Crystal & Case & Functional & Remark & Result \\
\hline
the reaction Al(CH3CH(CH3)O)(C2H5)* → Al(C2H5)* + CH3CH(CH3)O* on Al-terminated γ-TiAl(110) & - & optB88-vdW//rev-vdW-DF2 & this method puts whole depositions too far uphill & reaction energy relative to isolated adsorbed species, without coadsorbate interactions 0.23 eV \\
fluorinated w-ZnO(10-10) (11.9 F/nm²) & ligand transfer F* + GaCl3 → Cl* + GaFCl2, which hands Cl to a top Zn atom (originally bonded to 4 F and 1 O), lateral cell area of 1.34 nm² & HSE06-D3(BJ)//r2SCAN+rVV10 & not checked against measurements; a surface atom is also pulled from its site; other bonds change too; the product has a lower form; the surface is metastable, as it has a lower form & overall reaction energy, separated reactants to separated products 1.23 eV; E_des of the gaseous product 2.50 eV \\
a-Ta2O5 slab with 4.7 surface OH per nm² & reaction O-H* + Ru(PhEt)(Et-chd) → O-Ru(Et-chd)(PhEt·H)* (Ru(PhEt)(Et-chd) = (1-ethyl-1,4-cyclohexadiene)(ethylbenzene)ruthenium), lateral cell area: 1.27 nm² & optB88-vdW//r2SCAN+rVV10 & not checked against measurements; one patch of a glass that a learned potential made; the path runs on past a lower product; the slab has a lower form & reaction energy from the separated reactants to the adsorbed products -1.17 eV \\
the reaction Al(hfac)(CH3)* → Al(hfac)* + CH3* on Rh(211) & hfac: hexafluoroacetylacetonate & r2SCAN+rVV10//rev-vdW-DF2 & this method puts whole depositions too far uphill; the slab's lower magnetic state isn't used & reaction energy relative to isolated adsorbed species, without coadsorbate interactions -0.42 eV \\
the reaction AlH* → Al* + H* on Al/Rh-terminated RhAl(110) & - & RPBE//rev-vdW-DF2 & this method puts whole depositions too far uphill & reaction energy relative to isolated adsorbed species, without coadsorbate interactions 0.12 eV \\
dissociation of adsorbed cyclo[CH(CH2CH3)CH2CH2CH2CH2CH2] into cyclo[C(CH2CH3)CH2CH2CH2CH2CH2]* and H* on Mo(110) & - & rev-vdW-DF2 & not checked against measurements & reaction energy relative to isolated adsorbed species, without coadsorbate interactions -0.09 eV \\
a-SiO2 slab with 4.1 surface OH per nm² & reaction [CH3O3S]* + HfCp(NMe2)3 → NMe2* + [CH3O3S]Hf(C5H5)(NMe2)2 (HfCp(NMe2)3 = (cyclopentadienyl)tris(dimethylamido)hafnium) at a full inhibitor layer of methanesulfonic acid (bound by MeSO3H + OH* → CH3SO3* + H2O; 3.4 per nm²), lateral cell area: 1.45 nm² & rev-vdW-DF2//r2SCAN+rVV10 & not checked against measurements; one patch of a glass that a learned potential made; the slab has a lower form & reaction energy from the separated reactants to the adsorbed products -1.22 eV; overall reaction energy, separated reactants to separated products -0.47 eV \\
bare Co(0001) & reaction EtOH → C2H5O* + H* (by C-H scission; EtOH = ethanol), 0.84 nm² cell & r2SCAN+rVV10 & not checked against measurements & reaction energy from the separated reactants to the adsorbed products -0.70 eV \\
H-covered Si(001)-2×1, with one Sn atom just under the site & reaction H* + H* → H2(g) (recombinative desorption) at neighbouring atoms of two dimers in one row (Si-H and Si-H), 2.36 nm² cell & RPBE//r2SCAN+rVV10 & not checked against measurements & ΔE to the non-interacting products (reaction energy) 2.10 eV; reaction energy with products still adsorbed 2.12 eV; product desorption energy -0.03 eV \\
non-crystalline Si3N4 with 4.3 surface NH2 and 4.3 surface NH per square nanometer & reaction [C2H3O2]* + HfCp2Me2 → Me* + [C2H3O2]Hf(C5H5)2Me (HfCp2Me2 = bis(cyclopentadienyl)dimethylhafnium) at a full inhibitor layer of acetic acid (bound by AcOH + NH2* → C2H3O2* + NH3; 4.3 per nm²), lateral cell area: 1.16 nm² & HSE06-D3(BJ)//r2SCAN+rVV10 & not checked against measurements; its edge-sharing tetrahedra may be unusually reactive; one patch of a glass that a learned potential made; other bonds change too; the slab has a lower form & reaction energy from the separated reactants to the adsorbed products -1.38 eV; overall reaction energy, separated reactants to separated products -0.72 eV \\
bare Si(100), with buckled dimers (p(2×2)) & reaction AsH3 → AsH2* + H*, 1.18 nm² cell & rev-vdW-DF2//r2SCAN+rVV10 & not checked against measurements & reaction energy from the separated reactants to the adsorbed products -1.98 eV \\
fragmentation of surface-bound CH3NCH into surface-bound CH3N and CH on silicon-terminated CoSi2(111) with 13.5 predeposited silicon atoms per square nanometer & simulation cell of 1.12 nm² in the surface plane & rev-vdW-DF2 & not checked against measurements; the surface itself rearranges & reaction energy relative to isolated adsorbed species, without coadsorbate interactions -0.80 eV \\
elementary step SiBr3Cl* + * → SiBr3* + Cl* on Mo3Si(110) with Si termination & - & RPBE//rev-vdW-DF2 & not checked against measurements & reaction energy relative to isolated adsorbed species, without coadsorbate interactions -1.13 eV \\
W(110) with 3.5×10¹⁴ Cl/cm² on its terrace & etch step *WCl4 + *Cl → WCl5(g) (the W is an adatom, and takes Cl from the terrace), lateral cell area of 1.13 nm² & RPBE//r2SCAN+rVV10 & not checked against measurements; the open-shell product is less sure & ΔEr for forming the separated products 3.71 eV; E_des of the gaseous product 3.21 eV; energy cost of releasing the gaseous product from its lowest adsorbed form found 3.42 eV \\
a-HfO2 slab with 6.7 surface OH per nm² & reaction O-[C3H9Si]* + Hf(MeCp)2Me(OMe) → O-Hf(MeCp)2(OMe)* + [C3H9Si]Me (Hf(MeCp)2Me(OMe) = methoxo(methyl)bis(methylcyclopentadienyl)hafnium) at a full inhibitor layer of (dimethylamino)trimethylsilane (bound by SiMe3(NMe2) + H* → SiC3H9* + C2H7N; 2.5 per nm²), less one molecule per cell,, lateral cell area: 1.19 nm² & rev-vdW-DF2//r2SCAN+rVV10 & not checked against measurements; one patch of a glass that a learned potential made & reaction energy from the separated reactants to the adsorbed products -1.44 eV; overall reaction energy, separated reactants to separated products -0.90 eV \\
reaction H2* → 2 H* on Si-terminated C49-TiSi2(021) (axes a < c < b) & - & RPBE//rev-vdW-DF2 & not checked against measurements & reaction energy relative to isolated adsorbed species, without coadsorbate interactions -0.57 eV \\